Calculated properties

## TaCoRh<sub>6</sub> (P4/mmm, tetragonal)
SevenNet-l3i5 (machine-learned potential) results
formation energy from the elements: -0.27 eV per atom

## Zr<sub>2</sub>I<sub>5</sub>Br (Amm2, orthorhombic)
rVV10 results
formation energy from the elements: -1.37 eV per atom